Computed values

Calculations on gaseous ReF6 (name: rhenium hexafluoride) with ωB97M-V//ωB97X-D3(BJ) yield a Re 5d character of the added electron's orbital in the geometry-optimised anion of 63 %, a F 2p character of the added electron's orbital in the geometry-optimised anion of 33 %, an added-electron orbital character not attributable to occupied free-atom shells (geometry-optimized anion) of 4 % and a root-mean-square orbital radius r_rms of the excess electron (relaxed anion) of 1.4 angstrom.

Calculations on the reaction O-H* + RuCp2 → O-Ru(C5H5)* + CpH (first ligand exchange) on α-Al2O3(0001), hydroxylated, 15.3 bridging OH groups/nm² (lateral cell area of 1.37 nm²) with ωB97M-V//r²SCAN+rVV10 (remark: not checked against measurements; includes a rearrangement after desorption) yield a desorption energy of the gaseous product of -0.97 eV.

Calculations on MoCp(CO)2(NO) adsorbed on Mo(111) with r²SCAN+rVV10//rev-vdW-DF2 (remark: the same calculation in rev-vdW-DF2 missed its lab check on binding energies) yield a harmonic Gibbs free energy of adsorption at 10 Pa and 200 °C of -4.72 eV, a harmonic Gibbs free energy of adsorption at 10 Pa and 300 °C of -4.38 eV and a harmonic Gibbs free energy of adsorption at 10 Pa and 400 °C of -4.05 eV.

With DD-r²SCAN, we obtain for a Hg atom occupying a Zr lattice site in monoclinic zirconium(IV) oxide (spin state with total moment 1 μB for defect charge -3 and 0 μB for defect charge -4) (remark: one charge is never the lowest (negative U); it has rearranged away from the named sites; the host also self-traps holes; such barriers missed their lab check, and real ones can be far lower) a Marcus barrier for hole capture in charge state -4 of 1.22 eV.

With rev-vdW-DF2//r²SCAN+rVV10, we obtain for dicobalt hexacarbonyl tert-butylacetylene adsorbed on α-cristobalite SiO2(101) with 4.9 single silanols per nm² (undissociated, 0.61 molecules/nm²) (remark: the same calculation in r2SCAN+rVV10 missed its lab check) an adsorption energy (negative if bound) of -0.73 eV.

Calculations on an O atom (neighbours Ga at 1.87 Å (which has 4 O), Zn at 1.97 Å (3 O), In at 2.17 Å (5 O), Zn at 2.34 Å (3 O); 2.69 Å from the defect) at interstitial H (charge -1; as H on metal; nearest metals Zn at 1.6 Å, Zn at 1.8 Å, Zn at 3.3 Å, Ga at 3.4 Å and Ga at 3.7 Å) in amorphous InGaZnO4 with a low mass density of 5.24 g cm⁻³ with LAK ΔSCF on r²SCAN geometries (remark: not checked against measurements; a learned potential made the glass; usually not the lowest form at this charge; without the cell's charged background, about 0.2 eV higher per unit of positive charge) yield a ΔBE(O 1s) relative to the O mean in the defect-free film of -0.44 eV.

With r²SCAN ΔSCF on r²SCAN+rVV10 geometries, we obtain for a C atom (bonded to 3 H and Al; one of 2 alike) of intact adsorbed AlMe2(OiPr) on amorphous Si3N4 with 4.3 NH2 and 4.3 NH per nm² (coverage 0.86 per nm²) (remark: its lab check passed, but had no case like this; one small patch, and a learned potential made the glass; the surface is metastable, as it has a lower form) a C 1s core-electron binding energy (CEBE) from the adsorbate-free substrate's vacuum level on a scale anchored to one measured line of 287.43 eV.

With r²SCAN + a Boltzmann size-effect model, we obtain for tetragonal zirconium trialuminide (averaged over orientations, grain-boundary-free, specularity parameter 0, D023 type) (remark: not checked against measurements; its bulk resistivity comes from a calculation that missed its lab check) a resistivity of a 5 nm wide square wire at 295 K of 53.5 uOhm cm, a resistivity of a 10 nm wide square wire at 295 K of 32.2 uOhm cm, a resistivity of a 20 nm wide square wire at 295 K of 21.4 uOhm cm and a resistivity of a 50 nm wide square wire at 295 K of 14.8 uOhm cm.

With optB88-vdW//PBE0-D3(BJ), we obtain for the gas-phase reaction cyclo[C(CCH)CHCHCHCHCH] → cyclo[C(CCH)CHCHCCHCH] + H (remark: not checked against measurements) a reaction enthalpy at 298 K of 463.0 kJ mol⁻¹.

Calculations on the gas-phase dissociative electron attachment e⁻ + GaMe3(C2H4) → GaMe3⁻ + C2H4 with B2GP-PLYP-D3(BJ)//ωB97X-D3(BJ) (remark: not checked against measurements) yield an Eth (thermochemical, 0 K) of 0.41 eV.

Calculations on an adatom of hydrogen on the NiAl(110) surface terminated by a mixed aluminum–nickel layer (lowest-energy site at a coverage of 1.4 H/nm²) with rev-vdW-DF2 (remark: this method missed its lab check on pure metals) yield a ΔE_H = E(H*) − E(*) − ½ E(H2, gas) of -0.34 eV.

Calculations on gaseous TaCl4(OtBu) (name: (tert-butoxo)tetrachlorotantalum) with ωB97M-V//ωB97X-D3(BJ) yield a Ta 5d character of the added electron's orbital in the geometry-optimised anion of 69 %, a Cl 3p character of the added electron's orbital in the geometry-optimised anion of 24 %, an added-electron orbital character not attributable to occupied free-atom shells (geometry-optimized anion) of 7 % and a root-mean-square orbital radius r_rms of the excess electron (relaxed anion) of 1.7 angstrom.

With r²SCAN + spin-orbit coupling + Boltzmann transport with a constant mean free path, we obtain for niobium indium carbide MAX phase (space group P6_3/mmc) (structure optimized with r2SCAN) (remark: the same calculation in r2SCAN missed its lab check) a low-field ordinary Hall constant at 295 K for a field applied along the a direction (positive if hole-like) of -1.24 ×10⁻¹⁰ m³/C, an ordinary Hall resistivity per unit field ρH/B at 295 K for weak B along c (negative for electron-like conduction) of 0.311 ×10⁻¹⁰ m³/C and a direction-averaged initial slope dρ_H/dB of the ordinary Hall resistivity at 295 K (negative if electron-like) of -0.722 ×10⁻¹⁰ m³/C.

With ωB97X-D3(BJ), we obtain for the transition state of the gas-phase protolysis MoO2Br2 + CH3CH(CH3)OH → MoO2(CH3CH(CH3)O)Br + HBr (on the singlet surface) a magnitude of ν_imag of 654 cm^-1 and a net charge of the first reactant fragment from Hirshfeld population analysis of -0.09 e.

Calculations on the F-adatom defect on free-standing monolayer GeS in the puckered phase with rev-vdW-DF2 (remark: not checked against measurements) yield a binding energy of the free neutral atom to the sheet (positive if bound) of 3.47 eV.

Calculations on the removal of one surface atom as PtI(g) on Pt(111) + 7.5 I/nm² (adsorbed on the bare surface) (A = 0.80 nm² per surface cell) with r²SCAN+rVV10 (remark: not checked against measurements; a rebuilt layer, which a real surface needn't reach; an upper bound) yield an E_removal (easiest site found, any ligands from the surface) of 5.05 eV.

With r²SCAN, we obtain for heavily doped InP (F-43m) with 3.12% substitution of In by Be ([Be] = 6.1×10²⁰ cm⁻³) (ordered neutral dopants, r2SCAN+rVV10 lattice parameters of the pristine host, spin-orbit coupling neglected) (remark: not checked against measurements) an EF depth below EV (undoped host in the RBA, same hole density p) of 0.175 eV and a rigid-band density of states at the Fermi level of the undoped host at the same hole concentration of 5.3e+21 per eV per cm³.

Calculations on a free-standing (011) film of 8 cation layers cut from polar orthorhombic (Pca21) Hf0.5Zr0.5O2 (polar axis c, Hf and Zr in alternate planes, with 3 HF taken up on each face per 37 Å² cell) with r²SCAN on r²SCAN+rVV10 geometries (remark: not checked against measurements) yield a polymorph energy of the bulk from which the slab was cut, measured from the monoclinic (P21/c) bulk of 54.6 meV per cation.

Calculations on the Cl_O defect in a-In-Ga-Zn-O with a cation ratio of In:Ga:Zn = 4:1:1 (first shell of the O site before the defect is introduced: Ga at 2.07 Å, In at 2.18, 2.19 and 2.20 Å) with HSE (remark: a learned potential made the glass; not checked against measurements; one site in one model) yield an incorporation energy of ½Cl2 into the O vacancy (initial charge +2, final charge +1, Fermi energy at the CBM, negative if exothermic) of -0.31 eV.

With optB88-vdW//rev-vdW-DF2, we obtain for cyclo[C(CHCH2)CHCHCHCH] adsorbed on Ir(111) (remark: the same calculation in rev-vdW-DF2 missed its lab check) a formation energy relative to CH4(g) and H2(g) of 5.17 eV.

With rev-vdW-DF2 with HSE06 band edges, we obtain for a Co interstitial defect in ordered Ga0.125Al0.875N (space group Cm) (ordered compound, μi set to the pure elements) (remark: a lower state may be missing; not checked against measurements) an energy of defect formation with the Fermi level at the gap centre of 5.30 eV and a favored charge state for the Fermi level at the gap center of 1 e.

Calculations on reacted acetic acid (turned into C2H5O2 (with H from the slab, on Si)) on hydrogen-terminated silicon (111) with one hydrogen atom on each outermost silicon atom (surface coverage 0.87 nm⁻²) with r²SCAN on r²SCAN+rVV10 geometries (remark: other products may be lower) yield a ΔE_vac relative to the adsorbate-free surface of -0.38 eV.

Calculations on one impact of a neutral 15 eV Ar atom on m-HfO2(-111) fluorinated to 18.3 F atoms/nm² (incident along the normal, aimed at a point 0.1 Å from the highest Hf atom, on a line that passes 0.54 Å from F 1.8 Å above the top and 0.10 Å from Hf at the top, slab at 0 K, at the moment of the greatest force on the projectile) with PBEsol on r²SCAN geometries (remark: not checked against measurements; one trajectory, not a mean) yield a relative potential energy (reference: substrate at rest, projectile far from the surface) of 5.17 eV.

Calculations on the gas-phase dissociation TaF5(OMe2) → TaF5 + Me2O with B2GP-PLYP-D3(BJ)//ωB97X-D3(BJ) (remark: not checked against measurements) yield a 0 K bond dissociation energy of 1.19 eV.